First-principles data

compound & symmetry & case & method & remark & result \\
\hline
alpha-Al$_2$O$_3$ & R$\bar{3}$c & complex formed by a Zn-for-Al substitution and a C-for-O substitution (ZnAl–CO), charge -1, spin 1, about C1 symmetry, nucleus: O with 3 Al at 1.82 to 1.93 Å and 1 Zn at 1.96 Å, 2.88 Å from the atom with the most spin & DD-PBE0 on HSE06 geometries & - & isotropic ¹⁷O hyperfine coupling a -14.4 MHz; axial ¹⁷O hyperfine coupling b (A∥ = a + 2b) -2.88 MHz; quadrupole coupling eQVzz/h of ¹⁷O 2.22 MHz; net spin on the atom (in its Voronoi cell) 0.037 electrons \\
amorphous SiO2 with 4.1 OH per nm² & - & band of the Si-O stretch of OH bonded to Si (mixed with the bend of OH bonded to Si; motion of the slab's own bonds; the higher in wavenumber of 2 such; one mode per cell) at the reacting site before the step O-H* + SiMe3(OEt) → O-SiMe2(OEt)* + CH4, 1.5 nm² cell & DFT-PBEsol & not checked against measurements; one small patch, and a learned potential made the glass; rough, from few k-points & infrared intensity (per cell, summed over both in-plane directions) 41 km/mol \\
a Si vacancy near the interface of SiO2 on 4H-SiC(1-100) & - & 0.2 Å into the 4H-SiC from interface 2, at a site bonded to 3 C + 1 O & DFT-HSE06 & one site in one model; shallow levels aren't counted; the defect moves or rebonds away from this site & stable charge with the Fermi level at the VBM of 4H-SiC 2 e; stable charge with the Fermi level at the CBM of 4H-SiC -2 e \\
amorphous indium gallium zinc oxide with an atomic ratio of In:Ga:Zn = 2:1:3 & - & In atom (with a share of the trapped electrons; neighbours O at 2.16, 2.17 and 2.19 Å; nearest metal Zn at 2.62 Å; 4.66 Å from the defect) at interstitial H (charge -1; as a hydroxyl; nearest metals Zn at 2.1 Å, Zn at 2.3 Å, Zn at 2.4 Å, In at 2.5 Å and In at 2.7 Å) & LAK ΔSCF on r2SCAN geometries & not checked against measurements; a learned potential made the glass; the structure isn't a minimum in HSE06; metals trap two of the electrons, and in HSE06 such forms are almost never as stable as charge +1; includes a lasting rearrangement of the glass; without the cell's charged background, about 0.2 eV higher per unit of positive charge & core-level In 3d binding-energy shift (relative to its element's mean in the defect-free film) -0.19 eV \\
zinc-blende InP & F-43m & Cd on In's site next to P on In's site, charge -1, atom: Cd with 4 P at 2.53 to 2.63 Å, part of the defect & HSE06 ΔSCF on r2SCAN geometries & such values missed their lab check, which had only other elements; one k-point can split like atoms by about 0.3 eV & core-level Cd 3d binding-energy shift (relative to Cd on In's site at charge -1) 0.18 eV \\
amorphous indium gallium zinc oxide with an atomic ratio of In:Ga:Zn = 1:1:2 & - & O atom (bonded to 2 In and 2 Zn; 3.58 Å from the defect) at interstitial H (charge -1; as a hydroxyl; nearest metals Ga at 2.3 Å, Ga at 2.4 Å, In at 2.8 Å, In at 2.8 Å and Zn at 2.9 Å) & HSE06 on r2SCAN geometries & such values missed their lab check; a learned potential made the glass; it may ionize in a larger cell; metals trap two of the electrons, and in HSE06 such forms are almost never as stable as charge +1; includes a lasting rearrangement of the glass & quadrupole coupling C_Q of ¹⁷O 2.40 MHz \\
hexagonal Al$_3$Ir & P6$_3$/mmc & structure type Na$_3$As, tensile axis ∥ [2$\bar{1}$$\bar{1}$0], other σ$_{ij}$ = 0 & DFT-r2SCAN & - & Young's modulus (at small strain) 132 GPa \\
amorphous indium gallium zinc oxide with an atomic ratio of In:Ga:Zn = 5:1:3 & - & O atom (bonded to 2 In and 2 Zn; 3.40 Å from the defect) at interstitial H (charge +1; as a hydroxyl; nearest metals Zn at 2.6 Å, In at 2.6 Å, In at 2.7 Å, In at 2.7 Å and In at 2.8 Å) & DFT-r2SCAN & such values missed their lab check; a learned potential made the glass & quadrupole coupling C_Q of ¹⁷O -1.17 MHz; field-gradient asymmetry η 0.51 \\